| formula | system | functional | remark | result |
|---|---|---|---|---|
| surface reaction N2H4(ads) → 2 NH2(ads) on Mo(110) with 2.3 preadsorbed Cp ligands per nm² | surface cell area 1.75 nm² | r²SCAN+rVV10//rev-vdW-DF2 | the same calculation in rev-vdW-DF2 missed its lab check on clean surfaces' barriers | activation barrier from the adsorbed reactant 0.30 eV; reverse activation barrier from the separately adsorbed products 3.33 eV |
| reaction CHCHC* → CHC* + CH* on Si/Ti-terminated C54-TiSi2(131) (axes a < b < c) | - | rev-vdW-DF2 | this method missed its lab check | activation barrier from the adsorbed reactant 1.17 eV |
| BOC(CH3)(CHC(CH3)(O))(a) fragmentation to acac(a) + B(a) on (211)-oriented rhodium | acac: acetylacetonate | optB88-vdW//rev-vdW-DF2 | the same calculation in rev-vdW-DF2 missed its lab check | activation barrier from the adsorbed reactant 1.23 eV |
| RuH(PF2)(PF3)2* dissociation into RuH(PF2)(PF3)* and PF3* on Ru(0001) | - | optB88-vdW//rev-vdW-DF2 | the same calculation in rev-vdW-DF2 missed its lab check; an earlier saddle may be higher | activation barrier from the adsorbed reactant 0.67 eV |